| compound | space group | system | method | longest Hf–X distance (X = first-shell neighbor) [angstrom] | lattice strain perpendicular to the (010) planes [%] |
|---|---|---|---|---|---|
| Hf1 Si2 Zr1 | Pmc21, orthorhombic | biaxially strained by -0.8% in the (010) plane | PBE | 2.903 | 0.420 |